Crystal, Space group, Functional, m_h* (harmonic average over directions) [mₑ]
BeCdSnSiP4, I-4, LDA, 0.227